At the SevenNet-l3i5 (machine-learned potential) level, rhombohedral Hg2Zn2TeSSe2 [R3m, No. 160] (1 + 1 superlattice) shows a volume per atom of 27.6 Å³/atom.

At the PBE level, orthorhombic Hf-Ta-Ti compound Hf3Ta3Ti2 [Pmmm, No. 47] (1 + 1 superlattice) shows a net magnetization of 0.17 μB per atom.